{"compound": "In-Zn-O in the amorphous phase (In:Zn at. ratio 2:1)", "system": "O atom (bonded to 3 In and 1 Zn at 2.08 to 2.19 Å), defect-free, quenched sample 5", "method": "LAK on r2SCAN geometries", "remark": "such values missed their lab check; a learned potential made the glass", "¹⁷O C_Q [MHz]": -3.25}
{"compound": "reaction ScCp2Cl* → Sc(cyclo[CCHCHCHCH])CpCl* + H* on Al/Sc-terminated Al3Sc(111) precovered with 10.3 H per nm²", "system": "2.03 nm² cell", "method": "harmonic transition-state theory on RPBE//rev-vdW-DF2", "remark": "may be too fast, as any rise to the separated fragments isn't counted; the reactant is unbound in this method, so this means little", "log10 kf(200 °C) in s⁻¹": -2.7, "log10 kf(300 °C) in s⁻¹": -0.1, "log10 kf(400 °C) in s⁻¹": 1.8}
{"compound": "clean (101̄0)-oriented GaN surface", "system": "O atom (in C4H10AlO; bonded to C and Al, and to Ga of the surface) of reacted AlMe2(OiPr) (split into C4H10AlO (on Ga and N) and CH3 (on Ga)), coverage 1.01 per nm²", "method": "r2SCAN+rVV10", "remark": "other products may be lower", "O–C bond length [Å]": 1.46, "O–Al bond length [Å]": 1.86, "adsorbate–surface O–Ga bond length [Å]": 2.02, "vertical offset Δz from the highest non-H atom of the pre-adsorption surface [Å]": 1.6}
{"compound": "amorphous mixed oxide of indium, gallium and zinc in the atomic proportions 1:3:6", "system": "Ga atom (neighbours O at 1.86, 1.89 and 1.91 Å; H at 2.09 Å; nearest metal Zn at 3.07 Å; 2.09 Å from the defect) with the most spin in its sphere at an O vacancy holding one H (charge 0; as H on metal; the missing O was bonded to 2 Ga and 2 Zn; nearest metals Ga at 1.8 Å, Ga at 2.1 Å, Zn at 2.5 Å, Zn at 2.9 Å and Zn at 2.9 Å)", "method": "HSE06 on r2SCAN geometries", "remark": "not checked against measurements; a learned potential made the glass; this method's Ga and In couplings were 30 to 70% too small in two measured radicals; the isotropic part lacks core polarization; this form is never the stable one in HSE06", "⁶⁹Ga isotropic HFC constant [MHz]": 1448, "smallest-magnitude principal value of the ⁶⁹Ga hyperfine tensor [MHz]": 1393, "intermediate-magnitude principal component of the gallium-69 hyperfine interaction [MHz]": 1395, "⁶⁹Ga hyperfine tensor eigenvalue of greatest magnitude [MHz]": 1554}